Within r2SCAN+U, MnTcBr6 [P312, No. 149] is found to have a density of 4.25 g/cm³ and an energy above competing phases of -18 meV/atom.

Within DFT (r2SCAN), KMn2Zn2As3 [Pmma] is found to have a formation energy of -0.48 eV/atom.